LiVF3 (space group R-3) by r²SCAN+rVV10 → heat of formation -3.1 eV per atom
tetragonal BaMnRuAs2 (space group P4/nmm, #129) by r2SCAN → net spin moment 0.0 μ_B/atom
orthorhombic Li2MnCl4 (space group Imma, #74) by r2SCAN → net spin moment 0.0 μ_B/atom
monoclinic CrVO5 (space group Cc, #9) by r²SCAN+U → calculated band-gap energy 1.8 eV
Cr2O3F (space group Pmc21) by PBE+U → atomic volume 11 Å3/atom
Ba3Fe2TiO9 (space group P63mc) by r2SCAN → heat of formation -2.6 eV per atom
orthorhombic MgInBr3 (space group Pnma, #62) by PBE → heat of formation -1.2 eV per atom
Mn4FePt5 (space group P4/mmm) by r2SCAN → net spin moment 0.0 μ_B/atom